{"compound": "single-layer α-In₂Se₃-structured In₂S₂Se with atomic planes S/In/Se/In/S from the bottom up", "system": "homogeneous switching at fixed lattice constants, s = 0 with the fourfold metal on the lower side and the sixfold on the upper, s the path length over all atoms", "method": "r2SCAN+rVV10", "remark": "not checked against measurements", "vacuum-to-vacuum electrostatic potential step (top minus bottom, s = 0.3 Å) [V]": -1.45, "vacuum-to-vacuum electrostatic potential step (top minus bottom, s = 0.61 Å) [V]": -1.40, "vacuum-to-vacuum electrostatic potential step (top minus bottom, s = 0.97 Å) [V]": -1.26, "vacuum-to-vacuum electrostatic potential step (top minus bottom, s = 1.24 Å) [V]": -1.11, "vacuum-to-vacuum electrostatic potential step (top minus bottom, s = 1.56 Å) [V]": -0.88, "vacuum-to-vacuum electrostatic potential step (top minus bottom, s = 1.88 Å) [V]": -0.60}